First-principles data

formula & symmetry & system & functional & remark & result \\
\hline
tetragonal aluminium antimonide (100) surface & P4$_2$/mnm, #136 & 7.5 Å thick film & PET-MAD-S 1.6 (machine-learned potential) & - & specific surface energy 0.2 J/m2 \\
tetragonal ditantalum silicide & I4/mcm, #140 & Ag$_{Ta}$, on 1 of 16 sublattice sites & r2SCAN+rVV10 & - & density of electronic states g(E) within roughly 0.4 eV on either side of the Fermi level 0.510 states/eV per atom \\
rhombohedral lithium aluminum disulfide & R3m, #160 & - & r2SCAN0 & - & computed bandgap energy 4.3 eV \\
Ir$_2$CoAl & - & (11$\bar{2}$0)-oriented slab, thickness of about 8 Å, with substitution of the outermost Al by Ag & PBEsol & - & density of electronic states g(E) within roughly 0.2 eV on either side of the Fermi level 1.125 states/eV per atom; spin polarisation of the electronic states near the Fermi level -20.02 %; largest local spin magnetic moment μ$_{spin}$ 1.565 μB \\
Ti$_3$V & - & (110)-oriented slab, thickness of about 11 Å, with substitution of the outermost Ti by Zr & PBEsol & doubtful: the average over energy may be far from the value at the Fermi level itself, and can even change the other way & density of electronic states g(E) within roughly 0.2 eV on either side of the Fermi level 1.383 states/eV per atom \\
orthorhombic BaSrNi$_2$Pb$_6$ & Amm2, #38 & - & SCAN & - & density of electronic states g(E) within roughly 0.4 eV on either side of the Fermi level 0.435 states/eV per atom \\
BaZnAlSi2 & I-4m2 & neutral Al vacancy, 25-atom cell, from the pure elements & r2SCAN+SOC & - & formation enthalpy -0.3 eV \\
cubic HfNi$_7$Mn$_8$ & Fd$\bar{3}$m, #227 & dopants on mutually distant sites & r2SCAN+rVV10 & doubtful & defect pairing energy (negative when pairing is favourable) -0.069 eV \\
monoclinic CuInGa$_3$ (100) surface & P2$_1$/m, #11 & 11.9 Å thick film & MS1 & - & E$_{vac}$ − E$_F$ 4.2 eV \\
Ba2CaFeO6 & Fm-3m & - & PBEsol & - & density of electronic states g(E) within roughly 0.2 eV on either side of the Fermi level 0.435 states/eV per atom; spin polarisation of the electronic states near the Fermi level -91.66 %; arithmetic mean of the Voigt and Reuss shear moduli 60.04 GPa; E$_{VRH}$ 154.5 GPa; elastic stiffness constant C$_{11}$ 230.3 GPa; elastic stiffness constant C$_{12}$ 65.56 GPa \\
tetragonal Mg$_7$ZnO$_8$ & P4/mmm, #123 & V$_{O}$[0] (site 3 of 4), 32-atom cell, chemical potentials of the pure elements & HSE06 & doubtful: it includes the strain energy of another functional's geometry & formation enthalpy 5.9 eV \\
tetragonal HfNi$_4$Si$_2$ & P4$_2$/mnm, #136 & - & HSE06 & - & density of electronic states g(E) within roughly 0.4 eV on either side of the Fermi level 0.505 states/eV per atom \\
rhombohedral AcOH & R$\bar{3}$m, #166 & Ac$_{i}$[0], supercell of 24 atoms & PBEsol & doubtful & total magnetization of the cell 0.106 μB; largest local spin magnetic moment μ$_{spin}$ 0.002 μB \\
tetragonal AuCu$_2$ (110) surface & I4/mmm, #139 & 4.3 Å thick film & HSE06 & doubtful: it includes the strain energy of another functional's geometry & specific surface energy 1.1 J/m2 \\
ZrNb$_2$Mo$_2$ & - & (001)-oriented slab, thickness ≈ 9 Å, indices referred to the ordered cell, W substituted for the outermost Mo & HSEsol & - & computed bandgap energy 0.0 eV \\
orthorhombic SrGaBi (010) surface & Pnma, #62 & 9.7 Å thick film & HISS+SOC & - & computed direct gap E$_g$,dir 0.293 eV \\